* interstitial O near the interfaces of the HfO₂/SiO₂/Si(001) structure, 1.1 Å into the amorphous SiO2 from interface 1, the upper (001) face of Si against SiO2, bonded to 2 Si at charge 0, bonded to 2 Si at charge -2, Fermi level at the VBM of Si, against O2 molecules: hybrid DFT (HSE06) (remark: one site in one model; the defect moves or rebonds away from this site; not converged with the cell's size; its depth differs with its charge; not checked against measurements) formation energy for a defect charge of -2 -1.73 eV
* nickel monosilicide (Pnma, no. 62), V_Si⁰: RPBE on r2SCAN geometries (remark: not checked against measurements) E_form vs. elemental bulk Si 1.49 eV
* Mo((CH3)3CNH)((CH3)3CN)(NH) adsorbed on Mo/N-terminated β-Mo2N(001): r2SCAN+rVV10//rev-vdW-DF2 (remark: the same calculation in rev-vdW-DF2 missed its lab check) formation energy relative to Mo(s), CH₄(g), NH₃(g) and H₂(g) 3.08 eV
* an O vacancy near the interface of amorphous HfO2 on amorphous InGa3Zn2O8, 5.0 Å into the amorphous InGa3Zn2O8 from interface 2, at a site bonded to 2 Ga + 1 In, Fermi level at the VBM of amorphous InGa3Zn2O8, against O2 molecules: HISS (remark: one site in one model; includes a wider rearrangement of the stack; not checked against measurements) formation energy for a defect charge of +1 1.64 eV
* CC(CF₃)O adsorbed on the Rh (211) facet: optB88-vdW//rev-vdW-DF2 (remark: the same calculation in rev-vdW-DF2 missed its lab check) reaction energy of formation from gaseous CH₄, H₂O, HF and H₂ 4.44 eV
* Cl occupying the oxygen site in underdense a-InGaZnO₄ (ρ = 4.75 g cm⁻³), averaged across sites, EF at the CBM, relative to half the Cl₂ and half the O₂ energies: HISS (remark: a learned potential made the glass; not checked against measurements) energy of formation for charge state +1 1.99 eV
* CH3CHI adsorbed on Mo(110) precovered with 2.3 acac per nm², 1.75 nm² cell, acac: acetylacetonate: rev-vdW-DF2 (remark: this method missed its lab check on clean surfaces; an adsorbed state may be short-lived) formation energy relative to CH₄(g), HI(g) and H₂(g) 1.32 eV
* SiH adsorbed on Ir(211): r2SCAN+rVV10//rev-vdW-DF2 (remark: the same calculation in rev-vdW-DF2 missed its lab check) formation energy referenced to gas-phase SiH₄ and H₂ -3.22 eV
* Cl_i in a-In-Ga-O (In:Ga = 2:1), at a site where it relaxes in charge state -1 to a chloride ion with one Cl–Ga bond of 2.57 Å and two Cl–In bonds of 2.77 and 2.95 Å, Fermi level at the CBM, relative to ½Cl₂: DFT (r2SCAN) (remark: a learned potential made the glass; not checked against measurements; one site in one model; includes a lasting rearrangement of the glass) energy of formation for charge state -1 -0.55 eV
* CH3NHC adsorbed on Si-terminated CoSi2(111): r2SCAN+rVV10//rev-vdW-DF2 (remark: the same calculation in rev-vdW-DF2 missed its lab check) formation energy relative to CH₄(g), NH₃(g) and H₂(g) 2.45 eV
* Ti(cyclo[CCHCHCHCH]) adsorbed on Si-terminated C49-TiSi2(021) (axes a < c < b): optB88-vdW//rev-vdW-DF2 (remark: the same calculation in rev-vdW-DF2 missed its lab check) reaction energy of formation from solid titanium, gaseous CH₄ and gaseous H₂ 3.62 eV
* V_O near the HfO₂/Si(001) interface, 5.3 Å into the amorphous HfO2 from interface 1, the upper (001) face of Si against HfO2, at a site bonded to 3 Hf, Fermi level at the VBM of Si, against O2 molecules: hybrid DFT (HSE06) (remark: one site in one model; not checked against measurements) formation energy for a defect charge of +1 4.65 eV, formation energy for a defect charge of 0 6.31 eV
* atomic Sc adsorbed on Sc/Si-terminated ScSi(010) (axes c < a < b): rev-vdW-DF2 (remark: this method missed its lab check; the program warned about an electronic state) formation energy, Sc(s) reference 1.38 eV
* CH₃N(CH)CHCN(CH₂)CH₃ adsorbed on the Co (0001) facet: rev-vdW-DF2 (remark: this method missed its lab check) formation energy relative to CH₄(g), NH₃(g) and H₂(g) 6.37 eV
* fluorine interstitial (F_i) in a-In-Ga-Zn-O with In:Ga:Zn = 10:1:1, fluoride site in the -1 state, F bound to 2 In (2.03, 2.08 Å), EF at the CB edge, ref. ½F₂: HSE06 (relaxed in HSE06) (remark: a learned potential made the glass; not checked against measurements; one site in one model) energy of formation for charge state -1 -2.81 eV
* Si-terminated TaSi₂(101̄2) slab with adsorbed cyclo[CCCHCHCH]: rev-vdW-DF2 (remark: this method missed its lab check; the surface itself rearranges) formation energy referenced to gas-phase CH₄ and H₂ 5.38 eV
* CF adsorbed on Ru(0001) with an C precoverage of 3.9 nm⁻², slab cell with a surface area of 1.02 nm²: optB88-vdW//rev-vdW-DF2 (remark: the same calculation in rev-vdW-DF2 missed its lab check on clean surfaces; the search may have missed a lower arrangement of the layer) formation energy relative to CH₄(g), HF(g) and H₂(g) 1.56 eV, adsorption energy relative to that on the clean surface (positive = destabilized) 0.50 eV
* Nb (Im-3m), neutral Nb vacancy: optB86b-vdW on r2SCAN geometries (remark: not checked against measurements) formation energy 2.80 eV
* CNH₂ adsorbate on PtSi(011) with Si termination, indexed with axes b < a < c: rev-vdW-DF2 (remark: this method missed its lab check; the surface itself rearranges) formation energy relative to CH₄(g), NH₃(g) and H₂(g) 2.02 eV
* O vacancy near the interface in Hf₀.₅Zr₀.₅O₂/SiO₂/Si(001), 3.7 Å into the amorphous Hf0.5Zr0.5O2 from interface 3, the second interface of SiO2 with Hf0.5Zr0.5O2, at a site bonded to 2 Hf + 1 Zr, Fermi level at the VBM of Si, against O2 molecules: DFT (r2SCAN) (remark: one site in one model; not checked against measurements) formation energy for a defect charge of 0 6.44 eV
* a-InGaZnO (In:Ga:Zn = 2:2:1) with one O atom replaced by Cl, at an O site originally bonded to In at 2.12 Å, Zn at 2.13 Å, In at 2.19 Å, In at 2.25 Å, Fermi level at the conduction band minimum, against ½Cl2 and ½O2: hybrid DFT (HSE06) (remark: a learned potential made the glass; not checked against measurements; one site in one model; includes a lasting rearrangement of the glass) energy of formation for charge state -1 3.47 eV
* CH₃N(CH)CH₂ on the mixed aluminum/iridium-terminated IrAl (110) surface: RPBE//rev-vdW-DF2 (remark: the same calculation in rev-vdW-DF2 missed its lab check) formation energy relative to CH₄(g), NH₃(g) and H₂(g) 3.64 eV
* O vacancy occupied by a single H atom in amorphous In-Ga-Zn-O (In:Ga:Zn = 4:1:1), avg. of 3 sites, NN = 3 In + 1 Zn, εF at CBM, vs. 1/2 O₂ and 1/2 H₂: hybrid DFT (HSE06) (remark: a learned potential made the glass; not checked against measurements; some of its traps are shallow in r2SCAN, and may ionise in a larger cell) energy of formation for charge state -1 5.16 eV
* interstitial O in amorphous In-Ga-Zn oxide (In:Ga:Zn = 2:1:2), at a site where it rests at charge 0 as a peroxide ion, with O bonded to Ga at 1.98 Å, In at 2.24 Å, and O bonded to Zn at 1.95 Å, Zn at 1.99 Å, Fermi level at the conduction band minimum, against ½O2: DD-PBE0 (remark: a learned potential made the glass; not checked against measurements, and a related check on crystals missed; a single hole may be bound too weakly; one site in one model; a lower form of another sort isn't counted) energy of formation for charge state -1 0.26 eV